crystal  space group  system  functional  remark  ΔHf (EF = E_VBM + Eg/2) [eV]
monoclinic rubidium lanthanum tungstate (RbLaW2O8)  C2/m  N_O, most favourable growth environment for this defect, position 4i, (x, y, z) = (0.49, 0, 0.65)  r2SCAN with HSE06 band edges  further charges may be stable  2.12
monoclinic LiTa3O8  C2/c  Li_i, at the chemical potential limit most favorable to the defect  r2SCAN with HSE06 band edges  further charges may be stable  -0.95
monoclinic Ge2SiS4  P21/c  H_i, at the chemical potential limit most favorable to the defect  r2SCAN+rVV10 with HSE06 band edges  -  1.35
tetragonal ordered Mg0.5Zn0.5Se  P-4m2  Se_Zn, at the chemical potential limit most favorable to the defect  r2SCAN+rVV10 with HSE06 band edges  -  1.71